Calculated properties

Compound, Symmetry, System, Method, Result
orthorhombic tritantalum pentanitride, -, "P_N center, site 8f (4 × Ta, mean bond length 2.12 Å)", DFT-HSE06, distance between P and its nearest neighbor N in the +6 charge state 1.63 Å; off-centre displacement of the P atom at charge +6 2.02 Å; distance between P and its nearest neighbor N in the +4 charge state 1.70 Å; off-centre displacement of the P atom at charge +4 2.03 Å; distance between P and its nearest neighbor Ta in the 0 charge state 2.31 Å; off-centre displacement of the P atom at charge 0 0.48 Å
h-BN, P63/mmc, interstitial P, DFT-HSE06, distance between P and its nearest neighbor N in the +3 charge state 1.81 Å; distance between P and its nearest neighbor N in the +2 charge state 1.84 Å; distance between P and its nearest neighbor N in the +1 charge state 1.86 Å; distance between P and its nearest neighbor N in the 0 charge state 1.87 Å; distance between P and its nearest neighbor N in the -1 charge state 1.88 Å; distance between P and its nearest neighbor B in the -2 charge state 1.96 Å